Cs$_{2}$HgFeC$_{6}$N$_{6}$ [Fm$\bar{3}$m, no. 225] by r2SCAN+rVV10 => bulk modulus B 56 GPa
Mg$_{6}$Tb [R$\bar{3}$m, no. 166], ISPIN = 1 by DFT (PBE) => bulk modulus B 36 GPa
NiCu2ZnSb2 [R3m] by r2SCAN meta-GGA => bulk modulus B 105 GPa
Mo$_{2}$GaRbO$_{8}$ [P$\bar{3}$, no. 147] by r2SCAN meta-GGA => bulk modulus B 17 GPa
Hf2Ru3RhSi2 [Pn-3m] by DFT (PBE) => bulk modulus B 221 GPa
ordered Zr$_{0.2}$Ti$_{0.8}$N [R$\bar{3}$m, no. 166] by r2SCAN meta-GGA => bulk modulus B 285 GPa
Pt$_{4}$Zr [P4/m, no. 83] by DFT (PBE) => bulk modulus B 224 GPa
GaTlCs$_{2}$F$_{6}$ [Fm$\bar{3}$m, no. 225] by r2SCAN meta-GGA => bulk modulus B 42 GPa
CsRbSe [R-3m] by r2SCAN+rVV10 => bulk modulus B 15 GPa
cadmium gallium oxide spinel by r2SCAN+rVV10 => bulk modulus B 186 GPa
CsAuO2 [Cmcm] by r2SCAN meta-GGA => bulk modulus B 30 GPa
NbRb$_{2}$Br$_{6}$Cl [Fd$\bar{3}$m, no. 227] by r2SCAN meta-GGA => bulk modulus B 10 GPa
AgNa$_{3}$S$_{2}$ [Ibam, no. 72] by DFT (PBE) => bulk modulus B 29 GPa
HfK$_{2}$As$_{2}$ [Ibam, no. 72] by r2SCAN+rVV10 => bulk modulus B 26 GPa
SrV2O6 [Cmc21], no spin by r2SCAN+rVV10 => bulk modulus B 94 GPa
BiBaCs [F$\bar{4}$3m, no. 216] by r2SCAN+rVV10 => bulk modulus B 17 GPa
IrEuSi [Pnma, no. 62] by r2SCAN meta-GGA => bulk modulus B 118 GPa
BeRbB$_{3}$O$_{6}$ [P1, no. 1] by r2SCAN+rVV10 => bulk modulus B 36 GPa
SnNi$_{2}$Y$_{2}$ [Immm, no. 71] by r2SCAN meta-GGA => bulk modulus B 97 GPa
ThCo [Cmcm] by r2SCAN meta-GGA => bulk modulus B 104 GPa
Rh$_{6}$Te [P4/mmm, no. 123] by DFT (PBE) => bulk modulus B 183 GPa
TlHgAs [Pnma, no. 62] by r2SCAN+rVV10 => bulk modulus B 50 GPa
Y$_{2}$CaC [P$\bar{3}$m1, no. 164] by r2SCAN meta-GGA => bulk modulus B 46 GPa
InTiRu$_{2}$ [Fm$\bar{3}$m, no. 225] by r2SCAN meta-GGA => bulk modulus B 210 GPa
Bi$_{2}$CoHf$_{6}$ [P$\bar{6}$2m, no. 189] by r2SCAN meta-GGA => bulk modulus B 122 GPa
TaZnAl [P4122] by r2SCAN meta-GGA => bulk modulus B 168 GPa
wolframite-type scandium orthoniobate [P2/c, no. 13] by r2SCAN meta-GGA => bulk modulus B 180 GPa
Au$_{3}$IrLu$_{4}$ [Pmm2, no. 25], ISPIN = 1 by r2SCAN meta-GGA => bulk modulus B 105 GPa
ordered Cs$_{0.5}$Na$_{0.5}$H [P4/nmm, no. 129] by r2SCAN meta-GGA => bulk modulus B 14 GPa
rhombohedral perovskite potassium niobium oxide by r2SCAN+rVV10 => bulk modulus B 139 GPa; vs lab value: KNbO3 (orthorhombic, Amm2): bulk modulus 143 GPa (300 K, isothermal, Murnaghan fit up to 12 GPa, X-ray diffraction under pressure)
Li$_{2}$BeF$_{4}$ (lithium tetrafluoroberyllate) [Fd$\bar{3}$m, no. 227] by DFT (PBE) => bulk modulus B 75 GPa
Ga$_{2}$IrRuY$_{2}$ [P2$_{1}$/m, no. 11] by DFT (PBE) => bulk modulus B 115 GPa